Pt6Cu5Sb, (001) film, about 12 Å thick (on the ordered crystal's own axes), with Ni for the outermost Cu by DFT-PBEsol → average DOS within approximately ±0.2 eV of the Fermi level 0.894 states/eV per atom, spin polarization P close to the Fermi level -19.87 %, maximum atom-resolved spin moment 0.439 μ_B
Sc4TiSb5 (I4/mmm, tetragonal), (110) surface, 11.5 Å slab by vdW-DF2 → average DOS within approximately ±0.2 eV of the Fermi level 0.449 states/eV per atom
Co4Pd (R-3m, rhombohedral), (11-20) surface, 5.1 Å slab by HSEsol (remark: doubtful: the cells may be in different spin or electronic states, so their differences needn't come from the stated change) → average DOS within approximately ±0.2 eV of the Fermi level 0.164 states/eV per atom, spin polarization P close to the Fermi level 41.18 %, maximum atom-resolved spin moment 2.262 μ_B
Cd4SnS4Se (R3m, rhombohedral), (11-20) surface, 5.8 Å slab by DFT (LDA) → average DOS within approximately ±0.2 eV of the Fermi level 0.194 states/eV per atom
WCoPt2 (I4/mmm, tetragonal), (100) surface, 7.5 Å slab by DFT-PBEsol → average DOS within approximately ±0.2 eV of the Fermi level 1.095 states/eV per atom, spin polarization P close to the Fermi level -40.95 %, maximum atom-resolved spin moment 1.183 μ_B
CaAgGa4 (C2/m, monoclinic), (110) surface, 10.2 Å slab by DFT (LDA) → average DOS within approximately ±0.2 eV of the Fermi level 0.395 states/eV per atom
Nb3B2 (P4/mbm, tetragonal), (101) surface, 5.8 Å slab by r2SCAN+SOC → average DOS within approximately ±0.2 eV of the Fermi level 0.606 states/eV per atom
YSc3Ni4 (R-3m), (10-10) surface, 3.8 Å film by DFT-PBEsol → average DOS within approximately ±0.2 eV of the Fermi level 0.799 states/eV per atom
Hf2CN (I41/amd, tetragonal) by rMS-RPBEl → average DOS within approximately ±0.2 eV of the Fermi level 0.203 states/eV per atom
SrAu2Al2 (P4/nmm) by r2SCAN+SOC → average DOS within approximately ±0.2 eV of the Fermi level 0.408 states/eV per atom
V3Rh2Pt (P4/mmm, tetragonal), (110) surface, 5.7 Å slab by DFT (r2SCAN) → average DOS within approximately ±0.2 eV of the Fermi level 1.136 states/eV per atom
Mg3IrCu2 (P-3m1), (10-10) surface, 11.4 Å film by WC → average DOS within approximately ±0.2 eV of the Fermi level 0.367 states/eV per atom
Sr2FeO3 (Immm, orthorhombic), (001) surface, 12.4 Å slab by MVS → average DOS within approximately ±0.2 eV of the Fermi level 0.181 states/eV per atom, spin polarization P close to the Fermi level -14.39 %, maximum atom-resolved spin moment 3.674 μ_B
TiTe2 (P63mc), sheet, 2 layers by HSE06+D3(BJ) → average DOS within approximately ±0.2 eV of the Fermi level 0.310 states/eV per atom
Ti6CSb2 (Fm-3m, cubic) by BEEF-vdW → average DOS within approximately ±0.2 eV of the Fermi level 0.983 states/eV per atom
RhPd4Ni4 (I4/mmm) by hybrid DFT (HSE06) → average DOS within approximately ±0.2 eV of the Fermi level 0.457 states/eV per atom, spin polarization P close to the Fermi level -58.36 %, maximum atom-resolved spin moment 1.213 μ_B